Simulation summary

EV93 run on ordered VS0.5Se1.5 [Pmm2] finished: density of states within about 0.4 eV of the Fermi energy = 0.298 states/eV per atom, spin polarisation in the vicinity of the Fermi level = -21.97 %, largest local spin magnetic moment μ_spin = 1.095 Bohr magnetons